Simulation summary

compound, space group, theory, formation energy [eV per atom]
monoclinic ordered LiAlSe1.5S0.5, "C2, No. 5", r²SCAN, -1.31
trigonal AlSiSe3, "P-31m, No. 162", r²SCAN+rVV10, -0.72
tetragonal TiCaLi2O4, "I-42m, No. 121", r²SCAN, -2.93
orthorhombic Ag2Tl2GeTe4, "Ibam, No. 72", r²SCAN+rVV10, -0.17
ZnCaSi2O6 clinopyroxene, -, r²SCAN, -2.87
schneiderhöhnite (Fe4As5O13), -, r²SCAN+U, -1.50
monoclinic Sr2MgB2O6, "C2/m, No. 12", r²SCAN, -3.05
orthorhombic InAg2Te3, "Imm2, No. 44", r²SCAN+rVV10, -0.18
Sn8Si(SCN)7NSF8, Cm, HSE06+D3, -0.57
monoclinic Ga2Ca3O6, "P2_1/c, No. 14", GGA-PBEsol, -2.51
Na2PdO2, Immm, r²SCAN, -1.24
trigonal VBaTeO6, "P-31c, No. 163", r²SCANh, -2.25